PtMoTa2 (Fm-3m, #225) by GGA-PBEsol => volume per atom 16 Å³/atom
AlInO3 (Pm-3m, #221) by AM05 => electronic density of states near the Fermi level (within about 0.2 eV) 0.280 states/eV per atom
Li2O (P4_2/mnm, #136) by GGA-PBEsol => a-axis length 4.286 angstrom, c-axis lattice parameter 3.061 angstrom, crystallographic density D_x 1.765 g/cm3, mean nearest-neighbour distance 1.889 angstrom, shortest O–X distance (X in the first shell) 1.889 angstrom, maximum distance from O to its first-shell neighbors 1.909 angstrom; vs experiment: Li2O (CaF2 type, Fm-3m): density 2.013 g/cm³
alpha′-InAg3 (Pm-3m, #221) by HSE => electronic density of states near the Fermi level (within about 0.2 eV) 0.241 states/eV per atom, mean Fermi velocity ⟨v_F⟩ 14.35 10⁵ m/s
Ba2Zn3CdO6 (C2) by HSE => volume per atom 14 Å³/atom
Ti2GeSi (Pmma, #51) by LDA => electronic density of states near the Fermi level (within about 0.2 eV) 0.569 states/eV per atom
Ra4Ba2As3I3 (P-1, #2) by r²SCAN (remark: doubtful) => harmonic mean of the directional hole effective masses 1.768 m0
NbSrO3 (R-3c, #167) by r²SCAN => electronic density of states near the Fermi level (within about 0.2 eV) 0.265 states/eV per atom, energy relative to the I4/mcm phase 0.050 meV atom⁻¹
Co5Rh (P4/mmm, #123), in the unit cell of RhCu5 by GGA-PBEsol => min. optical phonon freq. at Γ (imag. as negative) 96.06 1/cm
InAsO4 (Cmcm, #63) by r²SCAN (remark: doubtful: two programs disagree under PBEsol) => mean interatomic distance between arsenic and its 4 nearest neighbouring atoms 1.700 angstrom
Ca2Nb2O7 (C2/m) by r²SCAN (remark: doubtful) => harmonic mean of the directional hole effective masses 1.921 m0
SnFe5 (P-3m1, #164) by r²SCAN => electronic density of states near the Fermi level (within about 0.2 eV) 0.521 states/eV per atom, spin polarization ratio near the Fermi energy -35.16 %, maximum local spin moment 2.871 Bohr magnetons
AgTaCu2 (P-6m2) by r²SCAN => crystallographic density D_x 11.53 g/cm3, mean nearest-neighbour distance 2.746 angstrom, a-axis length 2.787 angstrom, c-axis lattice parameter 8.904 angstrom, mean distance between the silver site and the 12 closest atoms 2.768 angstrom
Ga3BP4 (R3m, #160) by PET-MAD-S 1.6 (machine-learned potential) => elastic tensor component C44 57.63 GPa, isotropic Poisson ratio (VRH) 0.229, calculated Vickers hardness (empirical relation) 9.388 GPa, longitudinal sound velocity v_l (polycrystalline) 6.679 km/s, S-wave velocity of the polycrystalline material 3.958 km/s, Debye temperature derived from elastic moduli 498.1 K
Ba2LuSbO6 (Fm-3m) by HSE (remark: doubtful: it includes the strain energy of another functional's geometry) => formation energy per atom -2.8 eV per atom
PtW (Amm2, #38) by MACE-MPA-0 (machine-learned potential) => Voigt–Reuss–Hill shear modulus 108.9 GPa, modulus of elasticity (Hill average) 291.8 GPa, isotropic Poisson ratio (VRH) 0.340, longitudinal sound velocity v_l (polycrystalline) 4.707 km/s, S-wave velocity of the polycrystalline material 2.317 km/s, Debye temperature derived from elastic moduli 310.6 K
K2ScSbTe4 (P2/m) by optB86b-vdW => m_e* 0.21 m0
La4Sb2S3 (P-3m1, #164) by LDA => m_e* 0.60 m0
Al2PAs (R-3m), +2.4% biaxial strain in the (0001) plane by r²SCAN => (0001) out-of-plane strain -1.883 %
AlZnAgSc (F-43m, #216) by r²SCAN (remark: doubtful: the average over energy may be far from the value at the Fermi level itself, and can even change the other way) => electronic density of states near the Fermi level (within about 0.2 eV) 0.282 states/eV per atom
HfTi3Ru2Pt2Sb4 (C2) by GGA-PBEsol => longitudinal sound velocity v_l (polycrystalline) 4.898 km/s, S-wave velocity of the polycrystalline material 2.485 km/s, Debye temperature derived from elastic moduli 308.3 K
BiSb3S4Br4 (P1) by LDA (remark: doubtful: it includes the strain energy of another functional's geometry) => formation energy per atom -0.6 eV per atom
CuCl3 (C2/m, #12), ε_[001] = -1.2%, uniaxial by MACE-MPA-0+D3(BJ) (machine-learned potential) => volume per atom 22 Å³/atom
Ga7InSe6S2 (P3m1, #156), ε_[11-20] = +2%, uniaxial by rVV10 => strain energy E_s 2.273 meV atom⁻¹, uniaxial normal stress (compression negative) 1.390 GPa
NaCl-type MgSe, ε_[111] = -4.5%, uniaxial by GGA-PBEsol => static dielectric constant 16
LaCsS2 (R-3m, #166) by BLYP => computed VBM–CBM gap 2.6 eV
Sn2PbTe3 (Immm, #71) by r²SCAN => volume per atom 33 Å³/atom
GaZnTi2 (P4/mmm, #123) by HSE => electronic density of states near the Fermi level (within about 0.2 eV) 0.613 states/eV per atom, mean Fermi velocity ⟨v_F⟩ 3.475 10⁵ m/s, Voigt–Reuss–Hill shear modulus 52.21 GPa, modulus of elasticity (Hill average) 137.1 GPa, elastic tensor component C11 193.7 GPa, elastic tensor component C12 69.90 GPa
AlGaSb2 (P2/m, #10) by TASK => harmonic mean of the directional hole effective masses 0.177 m0
V2Pd (P4/nmm), at 2 GPa by GGA-PBEsol => min. optical phonon freq. at Γ (imag. as negative) 90.62 1/cm
W5Nb4 (P-3m1, #164) by GGA-PBEsol => Voigt–Reuss–Hill shear modulus 99.98 GPa, modulus of elasticity (Hill average) 265.4 GPa, elastic tensor component C11 385.4 GPa, elastic tensor component C12 193.3 GPa, elastic tensor component C13 192.5 GPa, elastic tensor component C33 373.8 GPa
InScY2N4 (Cmmm, #65) by HLE17 => computed lowest direct bandgap 1.344 eV